{"compound": "OH-terminated amorphous SiO₂ (4.1 OH nm⁻²)", "system": "reaction Mo(CO)6 → Mo(CO)5* + CO at a full inhibitor layer of 2,2,6,6-tetramethyl-3,5-heptanedione (enol) (bound by Hthd + OH* → C11H19O2* + H2O; 1.4 per nm²), less one molecule per cell,, 1.45 nm² cell", "method": "rev-vdW-DF2//r2SCAN+rVV10", "remark": "not checked against measurements; from a constrained structure, not a true saddle; one patch of a glass that a learned potential made; the slab has a lower form", "apparent barrier (transition state vs. separated reactants) [eV]": 0.73, "transition-state energy relative to the adsorbed state [eV]": 1.42, "change in transition-state energy due to the inhibitor (inhibited − uninhibited, most favorable site on each) [eV]": 0.20}